Computed values

* MnCrTiO6 [P42nm]: r2SCAN+U opposite-spin valence band edge below the VBM 0.29 eV, opposite-spin CBM relative to the overall CBM 1.56 eV
* Au₆CuSn [P4/mmm]: r2SCAN plasma energy 6.92 eV, rms electron group velocity at E_F 9.81 ×10⁵ m/s, resistivity–mean free path product (ρλ) 10.3 ×10⁻¹⁶ Ω m², lowest free-carrier plasma energy 6.92 eV, maximum plasma frequency 6.93 eV, product of bulk resistivity and mean free path (ρ_0λ) along the optimal axis 10.1 ×10⁻¹⁶ Ω m²
* Cu2MnAlSe4 [I-4]: r2SCAN Mn magnetic moment 4.12 μ_B, Se magnetic moment -0.05 μ_B
* CH₃NH₃F [R3m]: r2SCAN+rVV10 ΔE_f -0.6 eV atom⁻¹
* L12 Ir₃Ti: r2SCAN calculated energy band gap 0.0 eV
* CdCuPr [P-62m]: r2SCAN imaginary part of the dielectric constant due to interband transitions at 0.5 eV 89, imaginary part of the dielectric constant due to interband transitions at 0.75 eV 50, imaginary part of the dielectric constant due to interband transitions at 1 eV 35, imaginary part of the dielectric constant due to interband transitions at 1.25 eV 18, imaginary part of the dielectric constant due to interband transitions at 1.5 eV 17, imaginary part of the dielectric constant due to interband transitions at 2 eV 19
* As₂Pd₂Sr [P4/mmm]: r2SCAN average QTAIM charge of Sr 1.46 e, average QTAIM charge of Pd -0.26 e, average QTAIM charge of As -0.47 e
* Ba₂O₃Pd [Immm]: r2SCAN electric field gradient (EFG) V_zz at barium nuclei -5.89 ×10²¹ V/m², EFG asymmetry (Ba) 0.21, absolute value of eQV_zz/h at the barium nucleus 33.6 MHz, highest Ba NQR frequency 16.9 MHz